DFT results

According to r²SCAN, La2Ni3SnGe4 in P-4m2 has a number of electrons in occupied 5d states per La atom of 2.3, an occupied La 5d band center relative to the Fermi level of -2.95 eV, a number of electrons in occupied 4f states per La atom of 0.2, an occupied La 4f band center relative to the Fermi level of -1.86 eV, a number of electrons in occupied 3d states per Ni atom of 8.9 and an occupied Ni 3d band center relative to the Fermi level of -1.98 eV. According to r²SCAN, La2RhPtIn4 in #38 has a number of electrons in occupied 5d states per La atom of 2.1, an occupied La 5d band center relative to the Fermi level of -2.65 eV, a number of electrons in occupied 4f states per La atom of 0.2, an occupied La 4f band center relative to the Fermi level of -1.86 eV, a number of electrons in occupied 4d states per Rh atom of 8.4 and an occupied Rh 4d band center relative to the Fermi level of -2.38 eV. According to r²SCAN+rVV10, Sr6SbS4 in #63 has a number of electrons in occupied 5s states per Sb atom of 1.8, an occupied Sb 5s band center relative to the Fermi level of -9.08 eV, a number of electrons in occupied 5p states per Sb atom of 4.9, an occupied Sb 5p band center relative to the Fermi level of -2.22 eV, a number of electrons in occupied 3p states per S atom of 5.4 and an occupied S 3p band center relative to the Fermi level of -4.14 eV. At the r²SCAN level, ZrTi2Al in #63 shows a number of electrons in occupied 4d states per Zr atom of 3.3, an occupied Zr 4d band center relative to the Fermi level of -1.55 eV, a number of electrons in occupied 3d states per Ti atom of 2.9, an occupied Ti 3d band center relative to the Fermi level of -1.19 eV, a number of electrons in occupied 3p states per Al atom of 2.5 and an occupied Al 3p band center relative to the Fermi level of -2.32 eV. At the r²SCAN level, HfFeGe in P-62m shows a number of electrons in occupied 4p states per Ge atom of 3.2 and an occupied Ge 4p band center relative to the Fermi level of -3.58 eV. At the r²SCAN+rVV10 level, Sr3MgI6Br2 in C2/m shows a number of electrons in occupied 5p states per I atom of 5.7, an occupied I 5p band center relative to the valence band maximum of -1.24 eV, a number of electrons in occupied 4p states per Br atom of 5.8 and an occupied Br 4p band center relative to the valence band maximum of -1.93 eV. According to r²SCAN, Zr3IrPd in #63 has a number of electrons in occupied 4d states per Zr atom of 3.0, an occupied Zr 4d band center relative to the Fermi level of -2.31 eV, a number of electrons in occupied 5d states per Ir atom of 8.0, an occupied Ir 5d band center relative to the Fermi level of -3.38 eV, a number of electrons in occupied 4d states per Pd atom of 9.2 and an occupied Pd 4d band center relative to the Fermi level of -3.90 eV. At the r²SCAN+rVV10 level, Ba2AuAl in #160 shows a number of electrons in occupied 5p states per Ba atom of 6.0, an occupied Ba 5p band center relative to the Fermi level of -14.30 eV, a number of electrons in occupied 5d states per Au atom of 9.7, an occupied Au 5d band center relative to the Fermi level of -4.96 eV, a number of electrons in occupied 3p states per Al atom of 2.9 and an occupied Al 3p band center relative to the Fermi level of -1.94 eV.